First-principles data

TaS2H (R3m, #160) by LDA (VWN) -> orientationally averaged effective hole mass (harmonic average) 0.769 m_0
TiMn2Al (P4/mmm, #123), rhenium on the manganese site (Re_{Mn}), substituted fraction x = 1/16 by DFT (PBEsol) -> lattice parameter a 4.092 Å, cell length c 3.074 Å, average distance from the dopant site to its 8 nearest neighbors 2.586 Å, ΔV_atom/V_atom 1.262 %